Within harmonic transition-state theory on r²SCAN+rVV10//rev-vdW-DF2, AlClI* → AlI* + Cl* on Al/Co-terminated CoAl(110) (remark: the same calculation in rev-vdW-DF2 missed its lab check on barriers; a bond is so stretched that an adsorbate may be little more than its pieces; the barrier may be far too high, as the path may not begin at the reactant's lowest pose; the slab's lower magnetic state isn't used) is found to have a log10 of the forward rate coefficient in s⁻¹ at 200 °C of 1.0, a log10 of the forward rate coefficient in s⁻¹ at 300 °C of 3.0 and a log10 of the forward rate coefficient in s⁻¹ at 400 °C of 4.4.

the reaction Ru(chd)(CO)3* → Ru(CO)3* + chd* on Ru(0001) precovered with 1.3 chd per nm² (1.59 nm² cell, chd: 1,3-cyclohexadiene) was studied in rev-vdW-DF2 (remark: this method missed its lab check on clean surfaces' barriers; the search may have missed a lower arrangement of the layer), where its transition-state energy relative to the adsorbed reactant equals 1.28 eV and its TS energy vs. gas-phase reactant equals -2.41 eV.

the gas-phase dissociation Ni(CO)2(OH2) → Ni(CO)(OH2) + CO was studied in CCSD(T)//ωB97X-D3(BJ) (remark: not checked against measurements; some of this molecule's thresholds have a large triples correction), where its BDE at 0 K equals 1.19 eV.

An Au substitutional on Hf (Au_{Hf}) in m-hafnia (charge +2, spin 1/2, about C1 symmetry, nucleus: O with 3 Hf at 2.15 to 2.20 Å, with the most spin) was studied in r²SCAN on HSE06 geometries (remark: in a test radical the isotropic part was over 25% off the all-electron value), where its a_iso(¹⁷O) equals -86.7 MHz and its uniaxial hyperfine constant b of the oxygen-17 nucleus (A∥ = a + 2b) equals -106 MHz.

Within B3LYP-D4/C-PCM, the first transition state in the aqueous cleavage of the Ge-Si bond of Ge(SiH3)(OH)2-SiH3 (a cluster model of SiGe) by F⁻ with NH4⁺ (3 further explicit waters, etchant at 1 mol/L, its parts already together, associative path; at this point: Ge-F forms) is found to have an interatomic distance r(Ge-Si) for the bond to the departing group of 2.404 Å, a modulus of the imaginary frequency ωi of 51 cm^-1, an internuclear distance of the nascent Ge–F bond of 2.884 Å and an angle between the forming bond and the leaving-group bond of 83 deg.

Li5Ni3N3 (space group P-62m) was studied in RPBE (remark: not checked against measurements), where its resistivity–mean free path product for transport along a, constant-λ approximation equals 219 ×10⁻¹⁶ Ω m², its ρ₀λ product along c (constant mean free path approximation) equals 4.19 ×10⁻¹⁶ Ω m² and its direction-averaged ρ₀λ product (constant mean free path approximation) equals 12.1 ×10⁻¹⁶ Ω m².

Within scalar-relativistic Hartree-Fock, an isolated pair of neutral P and Cd atoms (lowest electronic state found, head-on collision, by centre-of-mass energy) (remark: not checked against measurements) is found to have a classical turning point at 1 eV of 2.196 Å, a classical turning point at 3 eV of 1.957 Å, a classical turning point at 10 eV of 1.633 Å, a classical turning point at 30 eV of 1.326 Å, a classical turning point at 100 eV of 1.026 Å and a classical turning point at 300 eV of 0.796 Å.

A Ga atom (bonded to 4 O; to 5 O without the defect; 2.29 Å from the defect) at an O vacancy (charge 0; the missing O was bonded to 2 In and 1 Ga; nearest metals In at 1.7 Å, In at 1.9 Å, Ga at 2.3 Å, In at 3.3 Å and In at 3.7 Å) in amorphous In-Ga-Zn oxide (In:Ga:Zn = 3:1:2) was studied in r²SCAN (remark: such values missed their lab check; a learned potential made the glass; it may ionize in a larger cell; the sign means little, as η is near 1), where its C_Q(⁷¹Ga) equals -21.9 MHz and its electric field gradient asymmetry parameter equals 0.93.